Computed values

r2SCAN+rVV10 run on Pd2B (010) on top of BaSi2O5 (100) finished: shortest interfacial contact distance = 2.33 Å, interface dipole potential step ΔV = 2.54 eV
r2SCAN+rVV10 run on Pt (111) on top of BiTaO4 (010) finished: shortest interfacial contact distance = 2.71 Å, interface dipole potential step ΔV = 1.42 eV
r2SCAN+rVV10 run on cubic TaN (100) on top of Cr (100) finished: work of interfacial separation = 3.68 J/m^2, shortest interfacial contact distance = 1.94 Å, ΔΦ (TaN relative to Cr) = 0.263 eV
r2SCAN+rVV10 run on P21/c PrCuS2(001) on P63/mmc LaSeF(0001) finished: work of interfacial separation = 1.24 J/m^2, shortest interfacial contact distance = 2.54 Å, interface dipole potential step ΔV = -0.132 eV